Computed values

DFT-PBEsol run on Ti₇WC₄ in R3m, rhombohedral, substitutional boron on the carbon site (next to 6 Ti), on 1 of 8 sublattice sites finished: lattice parameter a = 6.024 Å, length of lattice vector c = 14.76 Å, mean dopant-site bond length (CN = 6) = 2.134 Å, relative change in mean atomic volume = 1.194 %
PBE+D3(BJ) run on ordered In₀.₂₅Ga₀.₇₅Se in P2₁/m, monoclinic, substitutional silicon on the indium site, on 1 of 4 sublattice sites finished: lattice parameter a = 6.640 Å, b = 3.816 Å, length of lattice vector c = 15.99 Å, mean dopant-site bond length (CN = 4) = 2.396 Å, relative change in mean atomic volume = -1.550 %